First-principles data

compound  space group  case  functional  remark  result  measured
rhombohedral Zn₂SeTe  R3m  (112̄0) surface plane, 4.1 Å film  PBE+D3  -  calculated bandgap energy 2.91 eV  bulk ZnSe0.5Te0.5 (alloy, F-43m): band gap 2.12 eV
tetragonal calcium selenate (CaSeO₄)  I4₁/a  (001) surface plane, 5.8 Å film  PBEsol  -  γ_surf 0.41 J/m2  -
CdMnZnTe3  Imm2  -  PBEsol  -  average volume per atom 30.5 A^3/atom  -
monoclinic nickel tungsten oxide (NiWO₄)  P2/c  (001) surface plane, 9.8 Å film  PBEsol  -  largest atomic spin magnetic moment 1.515 Bohr magnetons  -
tetragonal ScInAl₂N₄  I4̄  neutral vacant nitrogen site, 32-atom cell  LDA  doubtful  total spin moment m_s of the cell 0.478 Bohr magnetons; largest atomic spin magnetic moment 0.145 Bohr magnetons  -
monoclinic Mg₂GeSiN₄  Pc  -  PBEsol  -  CBM effective mass 0.30 m_e  -
AlB2-type zirconium boride  -  -  r2SCAN  -  N(E) within ~0.4 eV of E_F 0.087 states/eV per atom  -
tetragonal SiV₂MoO₁₀  P4̄  2D form, 1 layer  vdW-DF-C09  -  cleavage energy 0.79 J/m2  -
rhombohedral LiCa₃MgB₃N₆  R3̄m  -  r2SCAN  -  reciprocal of the direction-averaged inverse hole effective mass 0.814 m_e; largest normal-mode wavenumber at the simulation cell's Brillouin-zone center 1791 cm-1  -
tetragonal ThPd₂Si₂  I4/mmm  (100) surface plane, 6.3 Å film  r2SCAN  -  work function Φ 4.12 eV  -
Al3InGa2P2Sb4  C2  -  PET-MAD-S 1.6 (machine-learned potential)  -  K_0 57 GPa  -
orthorhombic cadmium metatitanate (CdTiO₃)  Imma  neutral vacant cadmium site, 40-atom cell  PBE  doubtful: the moment doesn't fit the electron count, so bands are partly filled on this k-mesh  total spin moment m_s of the cell 1.859 Bohr magnetons; largest atomic spin magnetic moment 0.135 Bohr magnetons  -